First-principles data

An ordered monolayer of the silanetriol C11H26O4Si (O-H* + R-Si(OH)3 → O-Si(OH)2R* + H2O, R = 11-hydroxyundecyl) on hydroxylated α-Al2O3(0001), with 15.3 bridging OH per nm² was studied in optB88-vdW on rev-vdW-DF2 geometries (remark: not checked against measurements; the silanes aren't cross-linked; a small difference, which magnifies errors), where its grafting energy per additional molecule between grafting densities of 3.41 and 5.11 nm⁻² (negative = favourable) equals -0.6 eV.